First-principles data

LiTl3Zr2S6 (space group C2/m) by r²SCAN shifted to the HSE06 gap → long-wavelength refractive index 2.88, electronic part of the relative permittivity (ε_el) 8.31, RI at 589 nm 3.32, Δn(λ → ∞) 0.195, birefringence Δn at 589 nm 0.385, threshold energy for direct absorption of 1 per micrometer 2.26 eV
orthorhombic RbSrAlF₆ (space group Imma) by r²SCAN with spin–orbit coupling → VB spin splitting 0.00 meV, linear-in-k valence-band spin-splitting parameter 0.00 eV Å, conduction-band spin splitting 0.00 meV, linear spin-splitting coefficient of the conduction band 0.00 eV Å
tetragonal BaAg₆As₂ (space group P4/mmm) by r²SCAN → resistivity–mean free path product along the worst axis 25.9 ×10⁻¹⁶ Ω m²
monoclinic ZrAu₂Zn₆ (space group C2/m) by r²SCAN → main component V_zz of the EFG tensor at Zr 7.83 ×10²¹ V/m², zirconium electric field gradient (EFG) asymmetry parameter 0.26, magnitude of C_Q(Zr) 33.3 MHz, highest Zr NQR frequency 9.87 MHz